DFT results

compound  symmetry  case  functional  remark  result
NiO2F  C222_1, #20  (1 1 0) surface plane, 4.0-Å-thick slab  PBEsol+DMFT  -  largest persistent d-electron local moment in the paramagnet 1.336 Bohr magnetons; largest instantaneous d-shell moment m_inst 1.612 Bohr magnetons
fluorite-type NiSi2  -  Ru(Si) defect, 1 in every 16 substituted  r²SCAN  -  DOS within ~0.4 eV of EF 0.339 states/eV per atom
intermetallic YZr11  P6/mmm, #191  v(Zr)^{0} defect (next to 2 Y and 10 Zr), Zr-rich limit, 36-atom supercell  PBEsol  -  formation enthalpy 2.27 eV
Ta2Pd3  I4/mmm  -  SevenNet-l3i5 (machine-learned potential)  -  VRH shear modulus G 38.11 GPa; Young's modulus E in the Hill approximation 106.8 GPa; elastic stiffness constant C11 238.5 GPa; elastic stiffness constant C12 139.0 GPa; elastic stiffness constant C13 154.9 GPa; elastic stiffness constant C33 250.2 GPa
palladium indium antimonide (Pd2InSb)  P-6m2, #187  Mg(In) defect, 1 in every 8 substituted  r2SCAN+SOC  doubtful: it includes the strain energy of another functional's geometry  substitutional energy 0.02 eV
intermetallic MgSc2Sn2  P4/mbm, #127  Sc(Sn)^{0} defect, 30-site supercell  MGGAC  -  DOS within ~0.4 eV of EF 0.548 states/eV per atom
intermetallic CaMg5Al2  C2/m, #12  -  HSE06  -  calculated band gap 0.00 eV
intermetallic TiIr2In  I4/mmm, #139  Ti(Ir)^{0} defect, 32-site supercell  PBEsol  -  DOS within ~0.4 eV of EF 0.425 states/eV per atom
intermetallic Pt4CuGa  C2/m, #12  -  r²SCAN  -  DOS within ~0.2 eV of EF 0.445 states/eV per atom
gallium aluminum antimonide (GaAlSb2)  I-42d, #122  (1 1 0) surface plane, 13.0-Å-thick slab  HSE06  -  calculated band gap 1.17 eV
intermetallic Mg2MnNi3  P6_3/mmc, #194  -  HISS  -  DOS within ~0.4 eV of EF 0.317 states/eV per atom; spin polarization P close to the Fermi level -24.15 %; maximum site-projected spin moment 4.019 Bohr magnetons
barium copper tin sulfide (BaCu2SnS4)  P3_121, #152  Br(S) defect (site 1 of 2), 1 in every 12 substituted  r²SCAN  -  substitutional energy 0.45 eV
magnesium yttrium sulfide (MgY8S4)  I4/m, #87  (1 0 1) surface plane, 11.0-Å-thick slab  PBEsol  -  mean nearest-neighbor separation 2.687 Å; distance between the top and bottom atomic planes of the slab 9.930 Å; min. internuclear distance 2.595 Å
intermetallic IrRhNi2Al4  P4/mmm, #123  (1 1 0) surface plane, 10.4-Å-thick slab  HSE06  -  workfunction 4.84 eV
WMoS4  -  sheet  LDA  -  IP 6.10 eV
intermetallic V8W  I4/mmm, #139  (1 0 1) surface plane, 8.5-Å-thick slab  HSE06  -  workfunction 3.83 eV
Sn2Si3  I-4m2  neutral Sn-on-Si antisite (site 2 of 3), 30-atom cell  HISS  -  calculated largest spacing between adjacent energy levels near the Fermi level 0.794 eV; calculated HOMO-LUMO gap 0.794 eV
niobium vanadium telluride (NbV3Te8)  R-3m, #166  two-dimensional structure, 1 layer thick  PBEsol+DMFT  -  calculated band gap 0.00 eV
ReW3Se7Te  Pm, #6  -  r2SCAN+SOC  -  DOS within ~0.4 eV of EF 0.211 states/eV per atom
strontium zinc bismuth fluoride (SrZnBiF)  P4/nmm, #129  Ge(Bi) defect, 1 in every 8 substituted  SevenNet-l3i5 (machine-learned potential)  -  substitutional energy -0.73 eV
intermetallic Y3Au2Zn  P4/mmm, #123  (1 1 0) surface plane, 12.6-Å-thick slab  PBEsol  -  surface energy γ 1.14 J m-2
lead zinc selenide (PbZnSe2)  P6_3mc, #186  two-dimensional structure, 1 layer thick  GW (G0W0 from HSE06)  -  calculated band gap 1.61 eV
RuAgCsBr5Cl  P1, #1  -  HSE06  doubtful: the cells may be in different spin or electronic states, so their differences needn't come from the stated change  maximum site-projected spin moment 1.571 Bohr magnetons
TiS2I2  P-1, #2  two-dimensional structure, 1 layer thick  HSE06+D3  -  calculated band gap 1.76 eV
tin platinum telluride (SnPt3Te8)  P-3m1, #164  -  SG4  -  enthalpy of formation -0.36 eV/atom
BiRhBr6  -  sheet  PBEsol  -  IP 6.25 eV
intermetallic MnFe5Pt2Ni8  P1, #1  -  MACE-MPA-0 (machine-learned potential)  -  VRH shear modulus G 85.31 GPa; Young's modulus E in the Hill approximation 221.8 GPa; highest Γ-point phonon frequency of the simulation cell 252.2 cm⁻¹; mixing energy relative to Fe3PtNi4 and Mn3PtNi4 in the C2/m structure -1.951 meV atom⁻¹; Voigt-Reuss-Hill Poisson ratio ν_VRH 0.300; aggregate compressional wave velocity VP 5.392 km s⁻¹
gallium antimonide (GaSb)  -  vanadium on the gallium site, 1 in every 16 substituted  PBEsol+DMFT  -  largest persistent d-electron local moment in the paramagnet 2.674 Bohr magnetons; largest instantaneous d-shell moment m_inst 2.975 Bohr magnetons
barium lanthanum selenide (BaLa2Se3)  P-3m1, #164  -  r2SCAN-L  -  calculated band gap 0.00 eV
silver zinc indium telluride (AgZnInTe3)  Cm, #8  (0 1 0) surface plane, 6.7-Å-thick slab  PBEsol  -  electron affinity (EA) 4.24 eV
hafnium nickel germanide (Hf2NiGe2)  C2/m, #12  -  PBEsol  -  atomic volume 16.1 A^3/atom
Hf2SnS5Se  P3m1  Te substituting for Se, 1 in 4  rev-vdW-DF2  -  substitutional energy 0.91 eV